## KNi2In9 in P6/mmm
PBEsol results
enthalpy of formation: -0.1 eV per atom

## Cu2InGaO4 in P-3m1, neutral In vacancy, 32-atom cell
HSE06 results
calculated energy gap between occupied and unoccupied states: 0.000 eV
net spin magnetisation per cell: 3 μB
maximum local spin moment: 0.293 μB

## TiMoWSnS8 in P-1
GFN1-xTB (tight binding) results
aggregate shear-wave velocity VS: 2.103 km s⁻¹
elastic-constant Debye temperature TD: 259.4 K

## ordered Ge0.125Si0.875 in P3m1, Sb_Ge defect, 1 out of 4
r2SCAN results
substitutional energy: 1.2 eV

## Al3GaTe4, sheet
r2SCAN results
conduction band minimum below the vacuum level: 3.4 eV

## InNbP2Br2, atomically thin sheet
PBE results
remark: doubtful
ionisation energy: 6.0 eV

## TaMoSe2Te2 in P3m1, under +1.2% of biaxial strain in the (0001) plane
LDA (VWN) results
D(E) averaged from about 0.4 eV below to about 0.4 eV above EF: 0.420 states/eV per atom

## InGa5Se6 in Cm, atomically thin sheet, 2 layers thick
LDA results
calculated energy gap: 1.3 eV